DFT results

Formula	Symmetry	System	Method	Calculated energy gap [eV]
LaBi2Pb	No. 123	-	r²SCAN+rVV10	0.00
LiMg2	No. 194	-	PW91	0.00
ScIn2GaN4	No. 8	-1.5% isotropic strain within the (001) plane	PW91	1.01
PbCdSe2	Cm	-	r²SCAN+rVV10	1.35